compound, system, functional, remark, chain tilt angle from the surface normal [deg]
clean silver (111) surface, "ordered monolayer of the amine C18H39N (R-NH2 → RNH2*, R = octadecyl), areal density 4.63 nm⁻², 1-molecule supercell", rev-vdW-DF2, this kind of calculation missed its lab check; such tilts were far too large, 37
clean aluminum (111) surface, "ordered monolayer of the carboxylic acid C7H5F9O2 (R-COOH → RCOO* + ½ H2, R = 1H,1H,2H,2H-perfluorohexyl), areal density 2.9 nm⁻², 1-molecule supercell", rev-vdW-DF2, this kind of calculation missed its lab check; such tilts were far too large, 56